Calculated properties

| Compound | System | Theory | Remark | Result |
|---|---|---|---|---|
| WOF₄ adsorbed on the bare (111) facet of Cu | coverage 1.14 per nm², intact | r²SCAN+rVV10 | this method missed its lab check | Ead (negative values indicate attraction to the surface) -0.57 eV |
| atomic F adsorbed on 4H-SiC(000-1), with one H on each top C atom | coverage 1.02 per nm² | r²SCAN+rVV10 | not checked against measurements; a bond of the surface opens | Ead (negative values indicate attraction to the surface) -2.95 eV; adsorption energy referenced to half a gas-phase F₂ molecule -2.09 eV |
| HCl adsorbed on Al-terminated Al3Ta(110) | - | rev-vdW-DF2 | this method missed its lab check | adsorption energy, with more negative values meaning stronger binding -0.28 eV |
| BCl3 adsorbed on dried amorphous SiO2, with strained, exposed Si and 1.4 free OH per nm² | coverage 0.69 per nm², intact | r²SCAN+rVV10 in VASP | this method missed its lab check; one small patch, and a learned potential made the glass; the surface is metastable, as it has a lower form; at best metastable, as a reacted form is lower in r2SCAN+rVV10 | Ead (negative values indicate attraction to the surface) -0.53 eV |
| hexafluoroacetylacetone (enol) adsorbed on AlN(0001), with NH2 on three in four of the top Al atoms and NH3 on the rest | coverage 1.00 per nm², intact | r²SCAN+rVV10 | not checked against measurements; the slab has an unscreened polarization field; at best metastable, as a reacted form is lower in r2SCAN+rVV10 | Ead (negative values indicate attraction to the surface) -0.73 eV |
| CHF₃ adsorbate on a bare silicon (100) substrate, p(2×2) buckled-dimer surface | coverage 0.85 per nm², intact | r²SCAN+rVV10 | this method missed its lab check | Ead (negative values indicate attraction to the surface) -0.27 eV |
| AlMe2Cl adsorbed on bare anatase TiO2(001) | coverage 0.78 per nm², intact | HSE06-D3//r²SCAN+rVV10 | not checked against measurements; the real surface's reconstruction is left out; counts from the monomer, though the vapour can be largely dimers; at best metastable, as a reacted form is lower in r2SCAN+rVV10 | Ead (negative values indicate attraction to the surface) -3.35 eV |
| SiH2Br2 adsorbed on Si-terminated Mo3Si(110) | - | RPBE//rev-vdW-DF2 | the same calculation in rev-vdW-DF2 missed its lab check; some starts fell apart, so it may be short-lived | adsorption energy, with more negative values meaning stronger binding -0.83 eV; formation energy relative to HBr(g), SiH₄(g) and H₂(g) -2.21 eV |
| EtCOOH adsorbed on bare β-Mo2N(001) | coverage 0.69 per nm², intact | rev-vdW-DF2 | the same calculation in r2SCAN+rVV10 missed its lab check; the surface is metastable, as it has a lower form | Ead (negative values indicate attraction to the surface) -1.70 eV |
| acetone adsorbed on diamond(100)-(2×1), with one H on each dimer atom | coverage 0.99 per nm², intact | r²SCAN+rVV10 | not checked against measurements | Ead (negative values indicate attraction to the surface) -0.34 eV |
| TaCl₅ precursor or reactant on an unpassivated α-Al₂O₃(0001) surface | coverage 0.73 per nm², intact | RPBE-D3//r²SCAN+rVV10 | not checked against measurements | Ead (negative values indicate attraction to the surface) -2.41 eV |
| H₂O at bare θ-TaN(0001) with Ta termination | coverage 1.12 per nm², intact | RPBE | the same calculation in r2SCAN+rVV10 missed its lab check; the surface is metastable, as it has a lower form; at best metastable, as a reacted form is lower in r2SCAN+rVV10 | Ead (negative values indicate attraction to the surface) -0.43 eV |